{"compound": "rhombohedral BaSr2Be2O3TeSe", "space_group": "R3", "method": "hybrid DFT (HSE06)", "magnetic moment per atom [μB/atom]": 0.00}
{"compound": "Rb2GeCl4", "space_group": "Pnma", "method": "r²SCAN+rVV10", "E_f [eV per atom]": -1.76}
{"compound": "TlReTcO8", "space_group": "P-1", "method": "r²SCAN+rVV10", "calculated E_g (direct) [eV]": 2.17}
{"compound": "trigonal Nb3Te2I6", "space_group": "P3m1", "method": "r²SCAN+D4", "density ρ [g/cm³]": 6.01, "energy above the convex hull of competing phases [meV per atom]": 66, "DOS at E_F [per eV per atom]": 0.05}
{"compound": "cubic TlMgF3", "space_group": "Fd-3m", "method": "r²SCAN+rVV10", "density ρ [g/cm³]": 6.45, "energy above the convex hull of competing phases [meV per atom]": 52, "E_coh per atom [eV per atom]": 4.41}
{"compound": "rhombohedral Li13InNb14O28", "space_group": "R3", "method": "HSE06 with spin-orbit coupling", "calculated band gap [eV]": 1.83}
{"compound": "rhombohedral Li12Al13O26(01-12)", "space_group": "R-3", "method": "DFT (r2SCAN)", "workfunction [eV]": 6.25}
{"compound": "orthorhombic Fr2Pd3Se4", "space_group": "Fmmm", "method": "DFT (r2SCAN)", "shear modulus [GPa]": 9, "Young's modulus [GPa]": 24}
{"compound": "rhombohedral MgGa2GeO6", "space_group": "R3", "method": "DFT (r2SCAN)", "calculated E_g (direct) [eV]": 3.80, "calculated band gap in the presence of spin-orbit coupling [eV]": 3.61}
{"compound": "tetragonal ordered Ge0.2Si0.8C(100)", "space_group": "I-4", "method": "DFT (r2SCAN)", "surface energy per unit area [J/m²]": 3.31}
{"compound": "tetragonal AlWO4(211)", "space_group": "P-421m", "method": "r²SCAN+U", "surface energy per unit area [J/m²]": 1.50}
{"compound": "Sr7Pd5Pt12", "space_group": "P-43m", "method": "DFT (r2SCAN)", "calculated band gap [eV]": 0.00}